{"compound": "a Ga dangling bond (backed by three N) near the interface of SiO2 on the polar faces of GaN", "system": "0.7 Å into the GaN from interface 1, the Ga face, (0001), of GaN against SiO2, total charge 0, reaction: Ga• + HCl → Ga-Cl + H", "method": "RPBE", "remark": "one path at one site in one model; the released atom ends up bonded, not free; an end point may not be fully relaxed; not checked against measurements", "energy of the final state relative to the neutral dangling bond alone and HCl in the gas [eV]": 2.06}
{"compound": "dangling bond of C3≡Si• type near the Al2O3/4H-SiC(0001) interface", "system": "0.8 Å into the 4H-SiC from interface 1, the Si face, (0001), of 4H-SiC against Al2O3, total charge 0, reaction: Si• + HCl → Si-Cl + H", "method": "LC-ωPBE", "remark": "one path at one site in one model; the path dips below its end; not checked against measurements", "energy of the final state relative to the neutral dangling bond alone and HCl in the gas [eV]": 0.30}